Computed values

| compound | symmetry | system | experimental value | functional | remark | result |
|---|---|---|---|---|---|---|
| ordered ZnTe0.25S0.25Se0.5 | Cm | - | - | PET-OMAD-S (machine-learned potential) | - | V/N 23 A^3/atom |
| Ag1 Bi2 Cu1 Li4 | R3m | - | - | LDA (VWN) | - | density of states N(E) averaged over approximately E_F ± 0.4 eV 0.083 states/eV per atom |
| Hf1 O2 | P42/nmc | lanthanum incorporated on the hafnium sublattice, under +0.75% of biaxial strain in the (001) plane, 1 in 8 | - | DFT (PBEsol) | doubtful: it includes the strain energy of another functional's geometry | substitution energy E_sub 2.9 eV |
| WMoSe3Te | P2/m | sheet, 2 layers | - | HSE06@PBE | - | ionization potential (IP) 5.3 eV |
| ordered Si2.5Ge0.5N4 | Pm | - | - | DFT (PBE) | - | energy of mixing ΔE_mix (reference states: Ge3N4 and Si3N4, both in space group P63/m) 11.11 meV atom⁻¹ |
| ordered Ga0.25Al0.75As | Cc | - | - | PBE+D3(BJ) | - | electron effective mass 0.10 m0 |
| C1 Hf4 N1(010) surface | Cmmm | 3.8 Å film | - | DFT (PBE) | - | density of states N(E) averaged over approximately E_F ± 0.2 eV 0.968 states/eV per atom |
| ScCl3 | R-3 | - | - | vdW-DF-C09 | - | calculated band-gap energy 3.6 eV |
| Al4As3Bi | P3m1 | - | - | DFT (PBE) | - | calculated energy separation between the highest filled and lowest empty states 0.000 eV |
| MgZnSe2 | P63mc | (10-10) surface, 10.8 Å film | - | AM05 | - | ionization potential (IP) 5.8 eV |
| CuI | P3m1 | sheet, 2 layers | CuI (F-43m): electron affinity 3 eV | PBE+D3(BJ) | - | electron affinity 2.9 eV |
| ordered Cd0.5Zn0.5S0.75Se0.25 | Pm | neutral vacancy on the sulfur sublattice (site 1 of 3), 32-atom cell | - | DFT (r2SCAN) | - | calculated width of the largest electronic gap close to E_F 2.206 eV; calculated energy separation between the highest filled and lowest empty states 2.206 eV |